First-principles data

When MoOCl₄ on the Si-terminated (110) surface of Mo₃Si is calculated with rev-vdW-DF2, the length of the longest Mo-Cl bond within the adsorbed species is 2.64 angstrom and the adsorbate Mo–O bond length is 2.11 angstrom.